Formula; Symmetry; System; Method; Remark; Result
Ti4Cu2O; Fd-3m; Hf substituting for Ti (6-fold site), 1 in 16; PBEsol+DMFT; -; "largest lasting moment of a d shell in the paramagnet 0.439 μB; largest instantaneous moment of a d shell 1.685 μB"
IrRhZnSi(110) slab; F-43m; 4.2 Å thick film; HSEsol; doubtful; density of states within about 0.2 eV of the Fermi level 0.374 states/eV per atom
Ta3B2; P4/mbm; vanadium incorporated on the Ta sublattice (12-fold site), 1 in every 18 substituted; SevenNet-l3i5 (machine-learned potential); -; substitution energy -0.24 eV
Ca2Al2O5; Ima2; W incorporated on the Al sublattice (4-fold site), 1 in every 8 substituted; PBEsol; doubtful: two programs disagree under PBEsol; largest spin moment on one atom 0.357 μB
Pb3Sn2S2Se3(11-20) slab; R3m; 6.3 Å thick film; LDA; doubtful: the cells may differ in a second way, such as a distortion that only some of them made, so their differences needn't come from the stated change; ionization potential 4.72 eV
BaSr4Ca(110) slab; P4/mmm; 13.3 Å thick film; PBEsol; doubtful: this method may have relaxed the cell to another structure than the given one; density of states within about 0.2 eV of the Fermi level 1.341 states/eV per atom
ordered ReO3-type FeZrF6; -; Ti incorporated on the Zr sublattice, 1 in every 4 substituted; r2SCAN; -; "net spin moment of the cell 16 μB; largest spin moment on one atom 3.690 μB"
Fe3Ni8(110) slab; C2/m; 9.5 Å thick film; PBEsol; -; calculated band gap 0.00 eV
Rb2PdH4(100) slab; P4_2/mnm; 8.7 Å thick film; r2SCAN; -; electron affinity 1.34 eV
Ca2Rh6B(111) slab; Fm-3m; 18.7 Å thick film; r2SCAN+rVV10; -; surface energy 1.89 J/m²
SnGe3; C2; neutral Ge vacancy (site 5 of 5), 36-atom cell, Sn-rich; mBEEF; doubtful: it includes the strain energy of another functional's geometry; formation energy 2.40 eV
Fe2TlSe2; I4/mmm; -; TM; -; "density of states within about 0.2 eV of the Fermi level 0.499 states/eV per atom; spin polarisation near the Fermi level 25.94 %; largest spin moment on one atom 2.626 μB"
LaYO2Te(100) slab; I4mm; 8.0 Å thick film; r2SCAN+rVV10; -; electron affinity 1.27 eV
TlCuF3(100) slab; I4/mcm; 11.9 Å thick film; SevenNet-l3i5 (machine-learned potential); -; surface energy 0.17 J/m²
GaAl2As2Sb; Imm2; -; r2SCAN+D3(BJ)-ATM; -; volume 24.5 Å³ per atom
YRuSn3(100) slab; I4mm; 4.7 Å thick film; PBEsol; doubtful: the cells may differ in a second way, such as a distortion that only some of them made, so their differences needn't come from the stated change; density of states within about 0.2 eV of the Fermi level 0.568 states/eV per atom
AcOCl(100) slab; P4/nmm; 8.4 Å thick film; r2SCAN; -; surface energy 0.74 J/m²
ordered GaTe0.375Se0.5S0.125; P1; P incorporated on the Se sublattice (site 3 of 4), 1 in every 8 substituted; r2SCAN+D3(BJ); doubtful: the moment doesn't fit the electron count, so bands are partly filled on this k-mesh; "calculated widest gap near the Fermi level 0.799 eV; calculated gap between filled and empty levels 0.000 eV"
Yb2MnS4; I41/amd; P substituting for S, 1 in 16; PBEsol; -; substitution energy 2.70 eV
Y4ScSb5(100) slab; I4/m; 9.6 Å thick film; r2SCAN; -; "mean distance to the nearest neighbour 2.961 Å; distance between the film's outermost nuclei 9.120 Å; shortest distance between two atoms 2.805 Å"
Mo4GaGeC2; P-6m2; Si incorporated on the Ge sublattice, 1 in every 4 substituted; PBEsol; -; substitution energy -0.20 eV
ScZrIn; I4mm; -; r2SCAN+D3(BJ); -; volume 22.5 Å³ per atom
ordered MgCu2Si0.5Ge0.5S3Se; Cm; -; HSE06; -; calculated band gap 2.13 eV
Cd2HgZnS4; Pm; -; DD-r2SCANH; -; "calculated widest gap near the Fermi level 2.157 eV; calculated gap between filled and empty levels 2.157 eV"